{"compound": "Pt6VZr", "space_group": "P4/mmm", "method": "r²SCAN", "interband ε2 (0.5 eV)": 35, "interband ε2 (0.75 eV)": 35, "interband ε2 (1 eV)": 31, "interband ε2 (1.25 eV)": 27, "interband ε2 (1.5 eV)": 32, "interband ε2 (2 eV)": 37}